Simulation summary

| crystal | symmetry | system | functional | average strain perpendicular to the loading direction [%] |
|---|---|---|---|---|
| CuO | No. 131 | uniaxial [001] strain of +1.2% | r2SCAN meta-GGA | -0.527 |
| γ-GaSe | R3m | +1.6% uniaxial strain along [11-20] | HSE06+D3 | -0.187 |
| 1T-HfSe2 | - | uniaxial [0001] strain of +1% | r2SCAN+D3(BJ) | -0.047 |
| ordered Zr0.25Ti0.75Te2 | No. 166 | uniaxial [1-100] strain of -0.5% | r2SCAN+D3(BJ) | 0.114 |
| RbPtO6Cl | No. 149 | uniaxial [0001] strain of -1% | r2SCAN meta-GGA | 0.073 |
| ordered CaS0.5Se0.5 | No. 166 | uniaxial [0001] strain of +0.75% | r2SCAN meta-GGA | -0.191 |
| dhcp Pd | P63/mmc | -0.8% uniaxial strain along [11-20] | r2SCAN meta-GGA | 0.334 |
| Rh2In3 | P-3m1 | -2.4% uniaxial strain along [0001] | r2SCAN meta-GGA | 0.690 |